## the aqueous oxidation of the Si-Ge bond of SiH2(GeH3)-GeH3 (a cluster model of SiGe) by HO2⁻, 2 further explicit waters, etchant at 1 mol/L, multistep oxidation
ωB97M-V/C-PCM//B3LYP-D4 results
remark: this method missed its lab check; the change with temperature is unreliable; ωB97M-V's barriers for Ge and SiGe are far above those from measured etch rates
log₁₀(k_TST/s⁻¹) per bond (80 °C, [etchant] = 1 M): 5.4

## amorphous In-Ga-Zn oxide (In:Ga:Zn = 2:1:3), O atom (bonded to 4 Zn; 2.57 Å from the defect) at interstitial H (charge -1; as a hydroxyl; nearest metals Zn at 2.3 Å, Zn at 2.4 Å, Ga at 2.7 Å, Zn at 2.9 Å and Ga at 3.0 Å)
r²SCAN results
remark: such values missed their lab check; a learned potential made the glass; it may ionize in a larger cell; metals trap two of the electrons, and in HSE06 such forms are almost never as stable as charge +1
¹⁷O C_Q: 3.10 MHz
EFG asymmetry parameter η: 0.23

## Fe at the Σ5 (310)[001] symmetric tilt grain boundary in fcc Cu, one solute atom per 0.81 nm²
RPBE results
remark: only its sign in r2SCAN was checked against measurements
Rice-Wang strengthening energy per solute atom (positive = strengthening, negative = embrittling), solute in its most stable site on either fracture surface: 0.01 eV

## Si₂₈B₆P₄O₇₅ model of BPSG with three B and two P for every 14 Si, reaction P=O + H2 → P(H)-OH of one molecule with one P=O bond, lowest-lying among such bonds considered
PBE0-D3(BJ) on r²SCAN+rVV10 geometries results
remark: barely checked against measurements; the glass is a bond-switching model; probably about 0.2 eV too low, to judge by coupled cluster on molecules
ETS (vs. free gas + empty glass): 1.41 eV

## single Sb adatom at an A step (with a square microfacet) of Al(111)
transition-state theory on r²SCAN+rVV10 results
remark: this method missed its lab check on barriers
hop frequency per pathway on the terrace at 25 °C: 5.3e+08 s⁻¹
hop frequency per pathway on the terrace at 100 °C: 2.8e+09 s⁻¹
hop frequency per pathway on the terrace at 250 °C: 1.9e+10 s⁻¹
hop frequency per pathway on the terrace at 400 °C: 5.4e+10 s⁻¹

## amorphous HfO2 with 6.7 OH per nm², loss peak (mostly the O-H stretch of hydrogen-bonded OH bonded to two Hf) in the infrared difference spectrum (after less before, reacting groups only, field normal to the surface, 20 cm-1 line width) of the step O-H* + O-HfCl3* → (O)2HfCl2* + HCl (earlier: HfCl4 binds at O-H and loses Cl as HCl), 1.2 nm² cell
r²SCAN+rVV10 results
remark: such values missed their lab check in r2SCAN+rVV10; one small patch, and a learned potential made the glass; the product may have lower forms
ω_harm: 2540 cm-1

## gas-phase abstraction reaction of RuCl₄ with CH₃ to give RuCl₃ and CH₃Cl
PBE0-D3(BJ)//ωB97X-D3(BJ) results
remark: the same calculation in ωB97M-V missed its lab check on activation energies; a ground state's spin is unsure
ΔH‡ (298 K, doublet path, vs. separated reactants): -41.7 kJ mol⁻¹

## gas-phase dissociation As(SMe)3 → As(SMe)2 + SMe
PBE0-D3(BJ)//ωB97X-D3(BJ) results
remark: not checked against measurements
bond dissociation energy at 0 K: 2.45 eV

## F-43m BAs host with carbon incorporated at 1.56% of the arsenic lattice positions (5.7×10²⁰ cm⁻³), neutral dopants on a regular lattice, r2SCAN cell of the dopant-free crystal, SOC off
TASK on r²SCAN geometries results
remark: not checked against measurements
M_rms·V_cell for dopant scattering of holes (q = 0.57 Å⁻¹, states 0.35 eV from Ev): 15 eV Å³

## amorphous Ga2O3, Ga atom (bonded to 5 O; 3.68 Å from the defect) at an O vacancy holding two H (charge 0; as two H on metals; the missing O was bonded to 3 Ga; nearest metals Ga at 1.8 Å, Ga at 1.9 Å, Ga at 2.0 Å, Ga at 2.8 Å and Ga at 3.2 Å)
HSE06 on r²SCAN geometries results
remark: such values missed their lab check; a learned potential made the glass
⁷¹Ga quadrupole coupling constant (C_Q): 21.0 MHz

## otherwise H-covered Si0.75Ge0.25(001)-2×1, gain peak (mostly the symmetric Si-H stretch of SiH3 bonded to Si) in the infrared difference spectrum (after less before, reacting groups only, field normal to the surface, 20 cm-1 line width) of the step Si2H6(g) → SiH3* + SiH3* (at the two atoms of one dimer (bare Si and bare Si)), 2.4 nm² cell
r²SCAN+rVV10 results
remark: not checked against measurements; the product may have lower forms
integrated absorption intensity A gained per cell, as for one IR line of equal height: 40 km/mol

## antiparallel bilayer of GaSe-type InS on SnSe2 with its upper layer shifted 7/12 of the cell's long diagonal from AbC CbbC stacking, planes lettered upward from the bottom, anions in caps, common lattice by strain, AbC AccA at slide fraction 1/3
r²SCAN+rVV10 results
remark: not checked against measurements
energy relative to AbC AccA stacking: 13.60 meV per unit cell
spacing of the atomic planes bounding the van der Waals gap: 3.181 Å
electrostatic potential jump from the vacuum below to the vacuum above: -13.3 mV

## a bilayer of SnSSe (Se-Sn-S from the bottom) on PtSe2 midway between AbC AcB and AbC BaC stacking, sites lettered from the bottom, anions in capitals, strained to a common lattice
optB86b-vdW results
remark: not checked against measurements
electrostatic potential jump from the vacuum below to the vacuum above: -248.2 mV

## a 4-atom Nb cluster on Si(111), with one CH3 on each top Si atom, lowest form found, unreacted with the surface
r²SCAN+rVV10 results
remark: this method missed its lab check; an atom lies within the surface; includes the cost of raising sunken adatoms to the surface; rests on an intact structure that is metastable against reacting with the surface
cluster binding energy per atom vs. separated adatoms on the surface (positive = bound): 0.44 eV
E_(N−1) + E1 − EN (adsorbed clusters and isolated adatom): 1.86 eV

## free-standing ZrO₂ slab (parent phase: tetragonal P42/nmc, orientation: (001), cation layers: 6), orientation given for a 3.6 × 3.6 × 5.2 Å bulk cell, each surface carrying 2 adsorbed HF per 26 Å²
one-shot HSE06 on r²SCAN+rVV10 orbitals and geometries results
remark: not checked against measurements; the bare film is only metastable; it may have no barrier to the lower form; only metastable
E_ads per HF on the clean slab (negative if exothermic): -1.391 eV

## HCHO* → CH₂* + O* on Cp-precovered Ru(0001) (1.9 Cp/nm²), surface cell area 1.59 nm²
optB88-vdW//rev-vdW-DF2 results
remark: the same calculation in rev-vdW-DF2 missed its lab check on clean surfaces' barriers; the clean surface's cell may differ in width
ETS(covered) − ETS(clean), both relative to the gas phase: 0.04 eV